{"compound": "IrRhPd", "space_group": "P-3m1", "system": "(10-10) surface, 7.0 Å thick layer", "method": "PET-OMAD-S (machine-learned potential)", "surface energy per unit area [J/m^2]": 2.37}
{"compound": "Ge9C", "space_group": "Cm", "system": "(010) surface, 7.7 Å film", "method": "DFT-HSE06", "remark": "doubtful: it includes the strain energy of another functional's geometry", "surface energy per unit area [J/m^2]": 0.98}
{"compound": "Ni2Ga2Al", "space_group": "P-3m1", "system": "(11-20) surface, 8.0 Å thick layer", "method": "DFT-HSE06", "remark": "doubtful: it includes the strain energy of another functional's geometry", "surface energy per unit area [J/m^2]": 1.59}
{"compound": "Zn5S2Te3", "space_group": "I-4m2", "system": "(100) surface, 6.2 Å thick layer", "method": "DFT-r2SCAN", "remark": "doubtful: the cells may differ in a second way, such as a distortion that only some of them made, so their differences needn't come from the stated change", "surface energy per unit area [J/m^2]": 0.39}
{"compound": "Sc6SbSe5", "space_group": "C2/m", "system": "(010) surface, 5.8 Å thick layer", "method": "DFT-r2SCAN", "surface energy per unit area [J/m^2]": 0.95}
{"compound": "Ga2PSb", "space_group": "P3m1", "system": "(11-20) surface, 4.1 Å film", "method": "DFT-PBEsol", "surface energy per unit area [J/m^2]": 0.44}
{"compound": "Hf2PdSi2", "space_group": "Immm", "system": "(100) surface, 7.6 Å thick layer", "method": "SevenNet-l3i5 (machine-learned potential)", "surface energy per unit area [J/m^2]": 1.91}
{"compound": "Fr2AsOF5", "space_group": "I4mm", "system": "(100) surface, 9.5 Å thick layer", "method": "SCAN", "remark": "doubtful: it includes the strain energy of another functional's geometry", "surface energy per unit area [J/m^2]": 0.16}